{"formula": "Ag4CdHgBr8", "sg": "Amm2", "xc": "HSE06", "threshold energy for strong absorption (10 per micrometer) [eV]": 3.796, "reflectivity at 589 nm [%]": 12.06, "real refractive index (589 nm)": 2.064, "k at 589 nm": 0.000, "real refractive index (193 nm)": 2.027, "k at 193 nm": 0.486}
{"formula": "LuScC3N6", "sg": "R3", "xc": "LAK", "threshold energy for strong absorption (10 per micrometer) [eV]": 3.751, "reflectivity at 589 nm [%]": 13.23, "real refractive index (589 nm)": 2.143, "k at 589 nm": 0.000, "real refractive index (193 nm)": 1.943, "k at 193 nm": 1.037}
{"formula": "Ba2CdSe2F2", "sg": "P-4m2", "xc": "Hartree-Fock", "threshold energy for strong absorption (10 per micrometer) [eV]": 9.716, "reflectivity at 589 nm [%]": 6.855, "real refractive index (589 nm)": 1.709, "k at 589 nm": 0.000, "real refractive index (193 nm)": 1.847, "k at 193 nm": 0.000}
{"formula": "alpha-quartz SiO2", "sg": "P3221", "case": "+3.6% shear strain between [11-20] and [0001]", "xc": "HSE06", "threshold energy for strong absorption (10 per micrometer) [eV]": 9.633, "reflectivity at 589 nm [%]": 3.709, "real refractive index (589 nm)": 1.477, "k at 589 nm": 0.000, "real refractive index (193 nm)": 1.562, "k at 193 nm": 0.000, "experimental value": "unstrained SiO2 (quartz, P3121): refractive index 1.553 (at 589.3 nm, 293 K)"}